First-principles data

[r2SCAN] MgBaPF [No. 129]: F c-axis RMS displacement at 298 K = 0.114 Å, rms displacement of F perpendicular to c at 298 K = 0.109 Å
[r2SCAN] ZnInON [Pca21] (remark: signs depend on the cell's orientation): piezoelectric coefficient e15 = 0.40 C m⁻², piezoelectric coefficient e24 = 0.40 C m⁻², piezoelectric coefficient e31 = 0.65 C m⁻², piezoelectric coefficient e32 = 0.69 C m⁻², piezoelectric coefficient e33 = -1.37 C m⁻²
[r2SCAN] monoclinic TaLaO4, at T = 600 K: median mean free path (MFP) of heat-conducting phonons = 3.1 nm, median velocity of the phonons responsible for heat conduction = 2.2 km/s, median relaxation time τ of the heat carriers = 1.5 ps
[HSE06] Cu2As2O7 [No. 15]: high-frequency dielectric constant = 3.37, optical refractive index = 1.84, birefringence = 0.145, sub-gap reflectivity R = 0.087, electronic polarizability = 14.6 Å³ per formula unit